According to HSE06 ΔSCF on r²SCAN+rVV10 geometries, a Hf atom (in Cl2HHfO; bonded to O and 2 Cl, and to 3 O of the surface) of the adsorbed product of the step O-HfCl3* + H2O → O-HfCl2(OH)* + HCl (earlier: HfCl4 binds at O-H and loses Cl as HCl) on HfO$_{2}$($\bar{1}$11) (monoclinic, hydroxylated, 2.3 terminal OH nm⁻² + 2.3 bridging OH nm⁻²) (coverage 0.76 per nm²) (remark: its lab check passed, but had no case like this; the product may have lower forms; less sure for a transition metal in a compound) has a Hf 4f7/2 relative binding energy (substrate line set to zero) of 0.56 eV.